Simulation summary

1. ScCuTe2 (space group P3m1), (11-20) surface, 6.3 Å film: GGA-PBE surface energy σ 0.4 J/m2